Compound; Space group; Theory; Result
Mn2RhZn; F-43m; r2SCAN meta-GGA; "bare conduction-electron plasma energy E_p 3.57 eV; lowest plasmon energy 14.00 eV; α_s (opaque sample) 44 %; VLT (10 nm film) 20 %; mean ε2 over 800–2500 nm (interband only, no Drude term) 33"
Cs2LiSnBr5; Cmc2_1, #36; r²SCAN+rVV10; "avg. Bader vol. (Cs) 38.3 Å3; avg. Bader vol. (Li) 4.1 Å3; avg. Bader vol. (Sn) 24.0 Å3; avg. Bader vol. (Br) 43.4 Å3"
NiRh9Ir2; P4/mmm, #123; r2SCAN meta-GGA; "Bader partial charge averaged over Ni sites 0.24 e; Bader partial charge averaged over Rh sites 0.01 e; Bader partial charge averaged over Ir sites -0.15 e"
Fr2Al2Sb2O7; P-3m1, #164; HSE06 hybrid DFT; "computed smallest direct gap 4.84 eV; computed electronic band gap E_g with SOC included 4.75 eV; computed minimum direct band gap with spin-orbit coupling 4.81 eV"
Sb4O2S3; P-1; r²SCAN+rVV10; "second-order elastic constant C45 0.1 GPa; second-order elastic constant C46 -0.4 GPa; second-order elastic constant C56 -2.7 GPa"
Rb3Ba2PaS6; C2/m, #12; r²SCAN+rVV10; atomic volume 32 Å³ per atom
LiAcTeO5; C2/c; HSE06 hybrid DFT; computed band-gap energy 4.5 eV
NaMnMoF6; P-31c; r²SCAN+U; "avg. Bader vol. (Na) 8.5 Å3; avg. Bader vol. (Mn) 10.4 Å3; avg. Bader vol. (Mo) 13.3 Å3; avg. Bader vol. (F) 15.4 Å3"